Simulation summary

detailed balance with unit sticking on r2SCAN+rVV10//rev-vdW-DF2 run on CO on the (10-11) surface of ruthenium (remark: the same calculation in rev-vdW-DF2 missed its lab check on binding energies) finished: log10 k_des(200 °C) in s⁻¹ = -8.8, log10 k_des(300 °C) in s⁻¹ = -4.5, log10 k_des(400 °C) in s⁻¹ = -1.5
r2SCAN meta-GGA run on tetragonal molybdenum disilicide finished: cell parameter a = 3.202 Å, c = 7.818 Å; vs observed: a = 3.2, c = 7.85 Å (tetragonal)
r2SCAN + T-matrix and Boltzmann transport run on zincblende boron phosphide, Si_{B}, charge state +1, free-carrier scattering neglected, defect concentration 1 × 10²⁰ cm⁻³ (remark: this method missed its lab check on dopants that give free carriers) finished: relative decrease in lattice thermal conductivity κL at 300 K = 38 %, additional thermal resistivity at 300 K = 1.3 m K/kW
transition-state theory on HSE06-D3(BJ)//r2SCAN+rVV10 run on Ge(001)-(2×1):H at an in-plane strain of +1.5%, reaction H* + H* → H2(g) (recombinative desorption) with one atom from each of two neighbouring top atoms that aren't dimerised (GeH-H and GeH-H), 2.64 nm² slab cell (remark: r2SCAN+rVV10 missed its lab check on barriers; a lower path may exist) finished: lg(k/s⁻¹) at 300 °C = -2.6, lg(k/s⁻¹) at 400 °C = 0.1, lg(k/s⁻¹) at 500 °C = 2.1
ωB97X-D3(BJ) run on gaseous CoI, name: cobalt monoiodide finished: Hirshfeld atomic charge of Co = 0.26 e, Hirshfeld atomic charge of I = -0.26 e, Hirshfeld atomic spin population of cobalt = 1.96, Hirshfeld atomic spin population of iodine = 0.04
r2SCAN+rVV10 run on single Sc atom on suspended single-layer GaS with one V_S in the top face, initial adsorption site, atom arriving from below finished: Bader charge on the Sc atom = 1.38 e, Hirshfeld magnetic moment of Sc = 0.89 μB, total spin magnetic moment = 1 μB, d_min(Sc–S) = 2.45 Å
PBEsol ΔSCF on r2SCAN geometries run on diamond cubic silicon (space group Fd-3m, No. 227), B_{Si}–Na_{i} pair, charge 0, atom: Si with 1 B at 2.18 Å, 3 Si at 2.36 to 2.49 Å and 1 Na at 2.67 Å, 2.2 Å from the defect (remark: such values missed their lab check; one k-point can split like atoms by about 0.3 eV; the frozen core may make Si's shifts 10 to 20% too large) finished: EB(Si 2p) − EB(Si 2p, perfect crystal) = 0.08 eV
r2SCAN with half a core hole run on a-In–Ga–Zn–O with cation ratio In:Ga:Zn = 1:1:4, O atom (neighbours Ga at 1.89 Å (which has 4 O), Zn at 2.03 Å (4 O), Ga at 2.15 Å (5 O), In at 2.17 Å (5 O)), melt-quench model no. 3, without defects, 1 eV smearing, energy calibration from the experimental ZnO peak position (remark: such values missed their lab check; a learned potential made the glass) finished: O K-edge XANES onset energy at σ = 0.25 Mb = 532.19 eV, O K-edge XAS centroid (528–548 eV) = 539.00 eV, energy of the 1st of 4 peaks in the oxygen K-edge X-ray absorption spectrum = 534.6 eV, O K-edge photoabsorption peak location (no. 2 of 4) = 536.4 eV, O K-edge absorption peak energy (3rd of 4 peaks) = 539.8 eV, position of the 4th of 4 absorption peaks at the O K edge = 543.8 eV
harmonic transition-state theory on RPBE//rev-vdW-DF2 run on HCOO* → HCO* + O* on Rh(111) finished: lg(k_fwd/s⁻¹) at 200 °C = -1.9, lg(k_fwd/s⁻¹) at 300 °C = 0.6, lg(k_fwd/s⁻¹) at 400 °C = 2.4, log10(k_rev/s⁻¹) at 300 °C, per site at unit coverages = 4.9
PBE0-D3(BJ) run on gas-phase reaction GaH2(NHtBu) → GaH2(NH2) + Me2C=CH2 (remark: not checked against measurements) finished: ΔH_rxn at 298 K = 67.1 kJ mol⁻¹, reaction entropy at a temperature of 298 K and a pressure of 1 bar = 174 J/(mol K)
transition-state theory on r2SCAN+rVV10 run on amorphous Ta2O5 with 4.7 OH per 100 Å² of surface, reaction Ru(tmm)(CO)3 → Ru(tmm)(CO)2* + CO (Ru(tmm)(CO)3 = tricarbonyl(trimethylenemethane)ruthenium), 1.27 nm² surface unit cell, gas-phase pressure of 10 Pa (remark: this method missed its lab check on sticking probabilities; one patch of a glass that a learned potential made; the slab has a lower form) finished: log10 of the net rate per site in s⁻¹ at 150 °C, ignoring competing reactions = -9.7, log10 of the net rate per site in s⁻¹ at 250 °C, ignoring competing reactions = -8.0, log10 of the net rate per site in s⁻¹ at 350 °C, ignoring competing reactions = -6.9, log10 of the net rate per site in s⁻¹ at 450 °C, ignoring competing reactions = -6.0
r2SCAN+rVV10//rev-vdW-DF2 run on AlH(CH3)Cl adspecies on the Al termination of Al3Ti(110) (remark: the same calculation in rev-vdW-DF2 missed its lab check; some starts fell apart, so it may be short-lived) finished: chemisorption or physisorption energy (negative if bound) = -1.97 eV, formation energy relative to Al(s), CH4(g), HCl(g) and H2(g) = -1.92 eV
r2SCAN meta-GGA run on a-InGaZnO4 (cooling rate 3 K/ps), O atom (bonded to 1 In and 2 Ga at 1.84 to 2.32 Å), quenched sample no. 8, free of defects (remark: such values missed their lab check; a learned potential made the glass) finished: ¹⁷O quadrupole coupling C_Q (eQV_zz/h) = 4.02 MHz, η (EFG) = 0.48
LAK on r2SCAN geometries run on amorphous Ga-Zn oxide (Ga:Zn = 2:1), Ga atom (bonded to 4 O; 3.70 Å from the defect) at an O vacancy holding one H (charge -1; as H on metal; the missing O was bonded to 2 Ga and 1 Zn; nearest metals Ga at 1.3 Å, Ga at 2.0 Å, Zn at 2.1 Å, Ga at 3.1 Å and Ga at 3.3 Å) (remark: such values missed their lab check; a learned potential made the glass; metals trap two of the electrons, and in HSE06 such forms are almost never as stable as charge +1; the sign means little, as η is near 1) finished: gallium-71 quadrupolar coupling C_Q = 21.8 MHz
DFT (PBEsol) run on Hf0.5Zr0.5O2:Sn (Pca2₁, Sn on 6.25% of cation sites), (001) film, 0% biaxial strain, Hf15Zr15Sn2O64 SQS cell, single domain, axis 1 = long axis, axis 3 ∥ P (fluorite reference) (remark: not checked against measurements) finished: piezoelectric modulus e33 = -1.69 C/m², piezoelectric modulus e31 = -2.05 C/m², piezoelectric modulus e32 = -1.72 C/m², piezoelectric modulus e15 = -0.32 C/m², piezoelectric modulus e24 = 0.63 C/m²
r2SCAN+rVV10 run on Se_Mo in free-standing monolayer 2H-MoSe2 finished: thermodynamically stable charge state with the Fermi level at mid-gap = 0.00 e
HSE06 on r2SCAN geometries run on amorphous In-Ga-Zn oxide (In:Ga:Zn = 5:1:6), Zn atom (bonded to 4 O; 3.93 Å from the defect) at interstitial H (charge +1; as a hydroxyl; nearest metals Zn at 2.3 Å, In at 2.4 Å, In at 2.5 Å, Zn at 2.6 Å and In at 3.0 Å) (remark: such values missed their lab check; a learned potential made the glass) finished: ⁶⁷Zn C_Q = 25.1 MHz
r2SCAN+rVV10 run on pseudomorphic rhenium on silver (111), 3-layer film finished: work function Φ = 4.85 eV, shortest distance between the first layer and substrate Ag atoms = 2.88 Å, net Bader charge per atom of the first layer = 0.00 e, top-layer spin magnetic moment per atom (Hirshfeld, absolute value) = 0.00 μB, d-band center (εd) of the topmost layer relative to EF = -0.44 eV
r2SCAN meta-GGA run on carbon (space group Fd-3m, No. 227), uniaxial tension along [111] superimposed on a constant hydrostatic pressure of 4 GPa, other stress components relaxed, stress and strain relative to the hydrostatic state finished: lateral strain ε_lat normal to the plane containing the load axis and [1-10] at 1% longitudinal tensile strain = 0.0 %, lateral strain ε_lat normal to the plane containing the load axis and [1-10] at 2.5% longitudinal tensile strain = -0.1 %, lateral strain ε_lat normal to the plane containing the load axis and [1-10] at 5% longitudinal tensile strain = -0.2 %, lateral strain ε_lat normal to the plane containing the load axis and [1-10] at 7.5% longitudinal tensile strain = -0.3 %, lateral strain ε_lat normal to the plane containing the load axis and [1-10] at 10% longitudinal tensile strain = -0.4 %, lateral strain ε_lat normal to the plane containing the load axis and [1-10] at 12.5% longitudinal tensile strain = -0.5 %
r2SCAN+rVV10//rev-vdW-DF2 run on AlH(N(CH3)2)2 on a CoAl(110) surface with Al and Co atoms in its terminating layer (remark: the same calculation in rev-vdW-DF2 missed its lab check; some starts fell apart, so it may be short-lived; the slab's lower magnetic state isn't used) finished: chemisorption or physisorption energy (negative if bound) = -3.61 eV, formation energy relative to Al(s), CH4(g), NH3(g) and H2(g) = 0.62 eV
B2GP-PLYP-D3(BJ)//ωB97X-D3(BJ) run on gas-phase dissociative electron attachment e⁻ + AuMe(PF3) → Au(PF3) + CH3⁻ (remark: not checked against measurements) finished: thermochemical threshold at 0 K = 3.39 eV
HSE06 hybrid DFT run on monoclinic hafnia (space group P2_1/c, No. 14), V_{O}, on O bonded to 4 Hf at 2.20 Å on average, magnetization 0 μB per cell at charge 0 and 1 μB per cell at charge -1 (remark: from an extrapolated curve; such barriers missed their lab check, and real ones can be far lower) finished: ΔEb for electron capture, q = 0 (classical, from potential energy curves along the configuration coordinate) = 0.04 eV, Marcus barrier for electron capture in charge state 0 = 0.05 eV
HSE06 ΔSCF on r2SCAN geometries run on amorphous Ga-Zn-O with Ga:Zn = 1:2, Ga atom (with a share of the trapped electrons; neighbours O at 1.82, 1.96 and 1.97 Å; nearest metal Ga at 2.42 Å; 1.64 Å from the defect) at an O vacancy (charge 0; the missing O was bonded to 2 Ga and 2 Zn; nearest metals Ga at 1.6 Å, Ga at 1.7 Å, Zn at 2.6 Å, Zn at 2.8 Å and Zn at 3.3 Å) (remark: not checked against measurements; a learned potential made the glass; includes a lasting rearrangement of the glass) finished: ΔEB(Ga 2p) with respect to the pristine-film Ga average = -0.18 eV
optB88-vdW//r2SCAN+rVV10 run on amorphous SiO2 with 4.1 OH per 100 Å² of surface, reaction O-H* + InCp → O-In* + CpH (InCp = (cyclopentadienyl)indium) at a full inhibitor layer of (dimethylamino)trimethylsilane (bound by SiMe3(NMe2) + H* → SiC3H9* + C2H7N; 2.8 per nm²), less one molecule per cell,, lateral cell area: 1.45 nm² (remark: not checked against measurements; one patch of a glass that a learned potential made; the slab has a lower form) finished: transition-state level, with the zero of energy at the separated reactants = 0.10 eV, activation barrier from the adsorbed state = 0.86 eV, ΔETS, inhibited minus uninhibited surface, each at its best site = 0.29 eV, reaction energy with the products still adsorbed, referenced to the separated reactants = -0.56 eV, reaction energy from the separated reactants to the separated products = 0.11 eV